With r²SCAN, we obtain for Ni-site S at the (101) twin boundary in NiSi (MnP structure type) (one segregated atom for every 1.01 nm² of boundary) (remark: not checked against measurements; the solute relaxes over 1 Å off that site) a segregation energy from a substitutional site in bulk NiSi (negative if bound) (most stable site) of -1.84 eV.